First-principles data

Formula  Space group  Method  Modulus of rigidity [GPa]  E [GPa]
Nd3BeAlS7  P63  r²SCAN  31  80
Pd13Te3  Fd-3m  r²SCAN  25  72
AlPtCu2  I-4m2  r2SCAN+rVV10  57  156
Bi4Pb3Pd3  I422  r2SCAN+rVV10  18  49